SrFe(PO4)F2 (P21/c) | r2SCAN+U | mean on site force constant (Sr) 83 N/m | mean on site force constant (Fe) 300 N/m | mean on site force constant (P) 997 N/m | mean on site force constant (O) 334 N/m | mean on site force constant (F) 117 N/m
Bi2OSe2 (P4/nmm) | r2SCAN+rVV10 | mean on site force constant (Bi) 106 N/m | mean on site force constant (O) 106 N/m | mean on site force constant (Se) 76 N/m
AsS2 (C2) | r2SCAN+rVV10 | mean on site force constant (As) 166 N/m | mean on site force constant (S) 138 N/m
SrNiIn4 (Cmcm) | r²SCAN | mean on site force constant (Sr) 70 N/m | mean on site force constant (Ni) 91 N/m | mean on site force constant (In) 72 N/m
Hf3NiPd3As4 (Pm) | r²SCAN | mean on site force constant (Hf) 160 N/m | mean on site force constant (Ni) 91 N/m | mean on site force constant (Pd) 116 N/m | mean on site force constant (As) 172 N/m
PbCrO(BO3) (Pnma) | r2SCAN+U | mean on site force constant (Pb) 142 N/m | mean on site force constant (Cr) 386 N/m | mean on site force constant (B) 594 N/m | mean on site force constant (O) 306 N/m
PdCrSnO6 (P42nm) | r²SCAN | mean on site force constant (Pd) 568 N/m | mean on site force constant (Cr) 346 N/m | mean on site force constant (Sn) 401 N/m | mean on site force constant (O) 241 N/m
CoGaV3Se8 (R3m) | r²SCAN | mean on site force constant (Co) 120 N/m | mean on site force constant (Ga) 150 N/m | mean on site force constant (V) 179 N/m | mean on site force constant (Se) 134 N/m
chalcopyrite zinc tin phosphide | r²SCAN | mean on site force constant (Zn) 108 N/m | mean on site force constant (Sn) 190 N/m | mean on site force constant (P) 173 N/m
Fe3(PO4)2(OH)2 (P21/c) | r2SCAN+U | mean on site force constant (Fe) 229 N/m | mean on site force constant (H) 258 N/m | mean on site force constant (P) 984 N/m | mean on site force constant (O) 352 N/m
SrCaAuSb (F-43m) | r2SCAN+rVV10 | mean on site force constant (Sr) 70 N/m | mean on site force constant (Ca) 48 N/m | mean on site force constant (Au) 16 N/m | mean on site force constant (Sb) 74 N/m
Sr3Fe2O5Cl2 (I4/mmm) | r2SCAN+U | mean on site force constant (Sr) 104 N/m | mean on site force constant (Fe) 271 N/m | mean on site force constant (O) 160 N/m | mean on site force constant (Cl) 59 N/m